Relaxed structures from a DFT study of the aqueous equilibrium [WO3(OH)]⁻ + C6H6O3 ⇌ [WO2(C6H5O3)(OH)2]⁻; ligand, in any protonation state: maltolate

They can include metastable forms and fragments. Learned potentials proposed many of the starting structures.

A dissolved species (6 C, 7 H, 7 O and 1 W atoms, charge -1, singlet), relaxed in B3LYP-D4 in a continuum of water:
21
pbc="F F F"
W 0.632 -2.569 0.778
C 0.035 1.313 -2.526
C -0.202 1.28 -1.06
O -0.638 2.459 -0.547
C -0.901 2.617 0.752
C -0.753 1.607 1.653
C -0.303 0.337 1.189
O -0.126 -0.687 1.923
C -0.024 0.198 -0.226
O 0.396 -0.99 -0.627
H -0.893 1.575 -3.06
H 0.791 2.075 -2.777
H 0.384 0.334 -2.875
H -1.238 3.626 0.989
H -0.976 1.773 2.708
O 1.185 -3.732 -0.41
O -1.314 -2.777 0.498
O 2.359 -1.674 1.125
O 0.62 -3.405 2.317
H -1.674 -2.325 -0.28
H 2.64 -1.033 0.456

A dissolved species (6 C, 5 H, 6 O and 1 W atoms, charge -1, singlet), relaxed in B3LYP-D4 in a continuum of water:
18
pbc="F F F"
W -2.604 -1.465 -0.47
C 2.106 -0.954 1.333
C 1.294 0.011 0.552
O 1.919 1.188 0.298
C 1.34 2.175 -0.391
C 0.077 2.076 -0.891
C -0.639 0.869 -0.661
O -1.823 0.607 -1.052
C 0.018 -0.172 0.082
O -0.705 -1.278 0.26
H 1.542 -1.881 1.494
H 2.378 -0.523 2.31
H 3.041 -1.188 0.797
H 1.991 3.043 -0.497
H -0.364 2.903 -1.449
O -2.919 -1.698 -2.193
O -2.684 -3.095 0.21
O -3.966 -0.618 0.268

A dissolved species (6 C, 9 H, 8 O and 1 W atoms, charge -1, singlet), relaxed in B3LYP-D4 in a continuum of water:
24
pbc="F F F"
W 0.821 -1.342 -1.952
C -2.04 -1.454 1.108
C -1.196 -0.25 1.34
O -1.235 0.209 2.618
C -0.552 1.298 2.983
C 0.214 1.996 2.108
C 0.319 1.575 0.736
O 1.037 2.188 -0.107
C -0.46 0.398 0.37
O -0.473 -0.017 -0.889
H -2.16 -2.022 2.041
H -1.586 -2.095 0.341
H -3.043 -1.162 0.75
H -0.684 1.538 4.039
H 0.761 2.877 2.448
O 1.955 0.764 -2.104
O -0.036 -2.824 -1.607
O 2.07 -1.847 -3.078
O -0.274 -0.552 -3.379
O 1.844 -1.315 -0.287
H 2.363 -0.526 -0.071
H 1.791 1.188 -2.96
H -0.996 0 -3.041
H 1.561 1.374 -1.407

A dissolved species (6 C, 7 H, 7 O and 1 W atoms, charge -1, singlet), relaxed in B3LYP-D4 in a continuum of water:
21
pbc="F F F"
W 0.68 -2.553 0.764
C -0.009 1.295 -2.607
C -0.221 1.264 -1.138
O -0.663 2.439 -0.621
C -0.909 2.601 0.679
C -0.732 1.596 1.583
C -0.27 0.335 1.115
O -0.061 -0.685 1.855
C -0.012 0.187 -0.302
O 0.415 -0.996 -0.699
H -0.948 1.545 -3.127
H 0.735 2.065 -2.873
H 0.346 0.319 -2.959
H -1.257 3.606 0.916
H -0.941 1.762 2.64
O 1.371 -3.669 -0.391
O -1.25 -2.794 0.391
O 2.396 -1.646 1.13
O 0.534 -3.436 2.273
H -1.568 -2.32 -0.393
H 2.363 -0.915 1.765

A dissolved species (6 C, 7 H, 7 O and 1 W atoms, charge -1, singlet), relaxed in B3LYP-D4 in a continuum of water:
21
pbc="F F F"
W -0.949 0.031 2.512
C -1.223 1.009 -2.527
C -0.149 0.348 -1.743
O 0.924 -0.025 -2.486
C 1.984 -0.634 -1.954
C 2.067 -0.921 -0.624
C 0.981 -0.554 0.219
O 0.937 -0.756 1.479
C -0.161 0.096 -0.387
O -1.158 0.404 0.42
H -1.618 0.323 -3.295
H -0.831 1.9 -3.043
H -2.043 1.311 -1.864
H 2.75 -0.863 -2.695
H 2.949 -1.419 -0.221
O -0.192 -0.325 4.053
O 0.01 1.764 2.333
O -1.518 -1.81 2.067
O -2.562 0.593 2.884
H 0.614 1.948 3.067
H -0.81 -2.418 1.805

A dissolved species with 12 outer waters (6 C, 31 H, 19 O and 1 W atoms, charge -1, singlet), relaxed in B3LYP-D4 in a continuum of water:
57
pbc="F F F"
W 1.446 -0.995 0.311
C -0.735 2.869 -2.411
C -0.045 2.877 -1.097
O -0.018 4.093 -0.498
C 0.545 4.292 0.694
C 1.128 3.283 1.401
C 1.131 1.978 0.837
O 1.62 0.946 1.408
C 0.54 1.801 -0.466
O 0.572 0.568 -0.961
H -1.681 3.428 -2.344
H -0.109 3.352 -3.18
H -0.943 1.84 -2.726
H 0.476 5.33 1.02
H 1.571 3.475 2.378
O 1.078 -2.26 -0.856
O -0.326 -0.966 1.133
O 3.105 -0.338 -0.557
O 2.269 -1.77 1.641
H -1.071 -0.89 0.495
H 2.985 0.079 -1.424
O -2.053 -0.296 -0.942
H -2.327 -0.942 -1.639
H -1.17 0.028 -1.221
O 4.781 0.136 3.331
H 4.783 0.584 2.452
H 5.606 0.419 3.752
O -1.649 0.95 2.617
H -2.142 1.373 1.876
H -1.017 0.35 2.16
O 4.727 1.351 0.839
H 4.218 2.169 0.941
H 4.129 0.75 0.326
O -0.877 -4.102 0.116
H -1.675 -3.607 0.415
H -0.297 -3.436 -0.305
O -3.218 -2.855 0.948
H -3.222 -2.269 1.745
H -3.881 -3.536 1.136
O -3.096 1.847 0.406
H -2.8 1.102 -0.171
H -2.764 2.647 -0.028
O -3.309 -1.184 3.141
H -2.955 -1.622 3.93
H -2.728 -0.392 3.008
O -2.55 -2.139 -2.903
H -1.597 -2.205 -3.181
H -3.015 -1.785 -3.676
O 1.263 0.246 -3.6
H 1.008 0.422 -2.663
H 0.837 0.953 -4.108
O 0.115 -2.289 -3.437
H 0.458 -1.398 -3.677
H 0.444 -2.395 -2.516
O 0.849 -4.221 2.348
H 0.205 -4.227 1.603
H 1.383 -3.421 2.181

A dissolved species with 12 outer waters (6 C, 31 H, 19 O and 1 W atoms, charge -1, singlet), relaxed in B3LYP-D4 in a continuum of water:
57
pbc="F F F"
W 0.023 -0.708 -0.159
C -0.986 3.488 -2.934
C -0.814 3.341 -1.467
O -0.943 4.498 -0.772
C -0.835 4.554 0.555
C -0.578 3.448 1.31
C -0.423 2.203 0.647
O -0.182 1.088 1.23
C -0.557 2.167 -0.789
O -0.44 0.986 -1.36
H -2.01 3.823 -3.171
H -0.287 4.242 -3.329
H -0.801 2.529 -3.433
H -0.971 5.563 0.943
H -0.493 3.526 2.394
O 0.119 -1.805 -1.546
O -1.873 -0.778 0.114
O 1.829 0.053 -0.314
O 0.468 -1.685 1.246
H -2.489 -0.004 0.212
H 2.074 0.407 -1.206
O -3.94 -1.712 2.676
H -2.993 -1.84 2.907
H -4.41 -1.814 3.517
O 4.447 -1.462 -2.217
H 3.764 -2.174 -2.16
H 4.574 -1.215 -1.277
O 4.153 -0.937 0.555
H 4.58 -0.355 1.2
H 3.285 -0.504 0.324
O -1.245 -2.005 3.334
H -0.96 -2.731 3.909
H -0.595 -1.975 2.589
O -3.387 1.951 3.064
H -2.562 1.505 3.393
H -3.209 2.899 3.158
O 2.746 -3.313 0.984
H 3.381 -2.563 0.958
H 1.89 -2.86 1.143
O 2.709 0.646 -2.84
H 1.988 0.216 -3.354
H 3.38 -0.066 -2.72
O -1.059 0.738 3.803
H -0.64 0.905 2.927
H -1.162 -0.239 3.814
O 0.564 -0.698 -4.044
H 0.855 -1.407 -4.636
H 0.336 -1.15 -3.199
O 2.458 -3.37 -1.807
H 1.643 -2.828 -1.849
H 2.599 -3.467 -0.836
O -0.835 -4.415 -1.082
H -0.52 -3.501 -1.248
H -0.062 -4.967 -1.274
O -3.584 1.279 0.426
H -4.488 0.951 0.308
H -3.532 1.543 1.381
